Calculated properties

Calculations on SrCaB4C4 [I422] with PBEsol (remark: doubtful) yield a mean clamped-ion dielectric constant of 14.53, an average lattice thermal conductivity at 300 K of 19.35 W m-1 K-1, a 300 K lattice thermal conductivity (LTC) transverse to the c axis of 24.93 W m-1 K-1, a Tr(κL)/3 at 300 K with zero isotopic mass variance of 21.38 W m-1 K-1 and a directionally averaged long-wavelength refractive index of 3.812.
With DD-RSH-CAM, we obtain for BaInSiH [P3m1, trigonal] (in the unit cell of BaInGeH) a theoretical minimum vertical band gap of 1.069 eV.
Calculations on V3C2N [Immm, orthorhombic] (+1.5% equibiaxial strain in (001)) with MS-PBEl yield a DOS within ~0.2 eV of EF of 0.626 states/eV per atom.
Calculations on CrSbF6 [R-3, rhombohedral] with AM05+U yield a magnetic moment per atom of 0.38 μB per atom.